Computed values

When the (11-20) surface of NaLi5P2 (P3m1) (6.5 Å film) is calculated with MACE-MPA-0 (machine-learned potential), the surface formation energy is 0.6 J m-2. We ran PET-OMat-S (machine-learned potential) on TiNiGeV(100) surface (#31) (8.4 Å thick film) and found that its surface formation energy is 1.7 J m-2. When the (110) surface of rock-salt CaO (Fm-3m) (3.4 Å film) is calculated with PET-MAD-S 1.6 (machine-learned potential), the surface formation energy is 1.4 J m-2. As measured, CaO (Fm-3m) has a mean surface energy of 1.31 J/m² (296 K, total surface energy, heat of solution). We ran DFT (LDA) on GaAl₂As₃(100) surface (#119) (8.0 Å thick film) (remark: doubtful: it includes the strain energy of another functional's geometry) and found that its surface formation energy is 0.9 J m-2.